Calculated properties

formula & symmetry & theory & energy of mixing from CdIn2Se4 and ZnIn2Se4 in the Aem2 structure [meV/atom] \\
\hline
ZnCdIn4Se8 & C2 & DFT (PBEsol) & 1.179 \\